Simulation summary

Formula; Space group; Functional; DOS near EF (about ±0.2 eV) [states/eV per atom]; ⟨vF⟩ [10⁵ m/s]
trigonal Hf2O; No. 164; PBEsol+SOC; 0.243; 6.308